{"compound": "BaCF", "space_group": "C2/m, No. 12", "system": "(111) facet, outermost layer F, subsurface Ba", "method": "r2SCAN meta-GGA", "computed band gap at the surface [eV]": 3.28}
{"compound": "Rb3Sb2Br9", "space_group": "P-3m1", "system": "(10-10) surface, ending in half a plane of RbBr over 2 Br", "method": "r²SCAN+rVV10", "computed band gap at the surface [eV]": 1.97}
{"compound": "double perovskite Ca2NiWO6", "system": "(001) facet, outermost layer a half layer of Ca2O2, subsurface 2 O", "method": "r²SCAN+U", "computed band gap at the surface [eV]": 2.87}
{"compound": "CaSb2O4", "space_group": "C2/m, No. 12", "system": "(100) facet, outermost layer Sb, subsurface SbO2", "method": "r²SCAN+rVV10", "computed band gap at the surface [eV]": 3.04}
{"compound": "CsUO2(SeO3)Cl", "space_group": "P2_1/c, No. 14", "system": "(010) facet, outermost layer a half layer of Cs, subsurface O, Cl, 2 O, USe, O, O, O, O, USe, 2 O, Cl, O, 2 Cs and O", "method": "r2SCAN meta-GGA", "computed band gap at the surface [eV]": 2.30}
{"compound": "K2InCl5·H2O", "space_group": "Pnma, No. 62", "system": "(100) facet, outermost layer 2 H, subsurface O, Cl and 2 Cl", "method": "r2SCAN meta-GGA", "computed band gap at the surface [eV]": 4.14}
{"compound": "Ba2YAg5S6", "space_group": "C2/m", "system": "(010) surface, ending in Ba2YAg5S6 over Ba2YAg5S6", "method": "r2SCAN meta-GGA", "computed band gap at the surface [eV]": 1.63}
{"compound": "BaMnSbF", "space_group": "P4/nmm, No. 129", "system": "(101) facet, outermost layer Ba, subsurface MnF", "method": "r²SCAN+rVV10", "computed band gap at the surface [eV]": 1.08}
{"compound": "PbF2", "space_group": "Fm-3m", "system": "(110) surface, ending in PbF2 over PbF2", "method": "r2SCAN meta-GGA", "computed band gap at the surface [eV]": 4.77}
{"compound": "Rh2O3(II)-type ferric oxide", "system": "(101) facet, outermost layer O, subsurface Fe", "method": "r²SCAN+U", "computed band gap at the surface [eV]": 1.96}
{"compound": "MgGa2SiN4", "space_group": "I-42m, No. 121", "system": "(102) facet, outermost layer MgGa2SiN4, subsurface MgGa2SiN4", "method": "r2SCAN meta-GGA", "computed band gap at the surface [eV]": 2.19}
{"compound": "CaZnF4", "space_group": "I4_1/a, No. 88", "system": "(001) facet, outermost layer 2 F, subsurface CaZn", "method": "r2SCAN meta-GGA", "computed band gap at the surface [eV]": 5.68}
{"compound": "BiInTe", "space_group": "Pnma, No. 62", "system": "(001) facet, outermost layer Te, subsurface Bi, In and Te", "method": "r²SCAN+rVV10", "computed band gap at the surface [eV]": 0.76}
{"compound": "Ba3Al2Se6", "space_group": "C2/c, No. 15", "system": "(001) facet, outermost layer Ba, subsurface Se", "method": "r²SCAN+rVV10", "computed band gap at the surface [eV]": 2.70}
{"compound": "Sr2Ga2S5", "space_group": "Pbca", "system": "(001) surface, ending in Sr over S", "method": "r2SCAN meta-GGA", "computed band gap at the surface [eV]": 2.98}
{"compound": "LuNb6Cl18", "space_group": "R-3, No. 148", "system": "(10-14) facet, outermost layer Cl, subsurface Cl, Cl, Cl, Nb and Cl", "method": "r²SCAN+rVV10", "computed band gap at the surface [eV]": 0.00}
{"compound": "Mg2AsN3", "space_group": "Cmc2_1, No. 36", "system": "(010) facet, outermost layer N, subsurface Mg2As", "method": "r2SCAN meta-GGA", "computed band gap at the surface [eV]": 2.35}
{"compound": "rubidium tetrathiomolybdate", "space_group": "Pnma, No. 62", "system": "(001) facet, outermost layer Rb, subsurface 2 S", "method": "r²SCAN+rVV10", "computed band gap at the surface [eV]": 1.73}
{"compound": "C5H3ClCuNS", "space_group": "P2_1/c, No. 14", "system": "(10-1) facet, outermost layer H, subsurface SCl, H and C", "method": "r²SCAN+rVV10", "computed band gap at the surface [eV]": 1.40}
{"compound": "NaCrSi2O6 pyroxene", "system": "(110) facet, outermost layer O, subsurface CrO", "method": "r²SCAN+U", "computed band gap at the surface [eV]": 2.47}
{"compound": "MnSnF4", "space_group": "P-1, No. 2", "system": "(001) facet, outermost layer Sn, subsurface 2 F", "method": "r²SCAN+U", "computed band gap at the surface [eV]": 3.41}
{"compound": "Li3RhH6", "space_group": "Pnma, No. 62", "system": "(001) facet, outermost layer H, subsurface Li, 2 H and Rh", "method": "r2SCAN meta-GGA", "computed band gap at the surface [eV]": 2.74}
{"compound": "β-tin tungstate", "system": "(201) facet, outermost layer O, subsurface O, Sn (out of SnO), O (out of SnO) and SnW", "method": "r2SCAN meta-GGA", "computed band gap at the surface [eV]": 3.59}
{"compound": "Rb2SnCl6", "space_group": "Fm-3m", "system": "(331) surface, ending in 2 Cl (out of RbCl3) over RbCl (out of RbCl3) and Sn", "method": "r²SCAN+rVV10", "computed band gap at the surface [eV]": 2.75}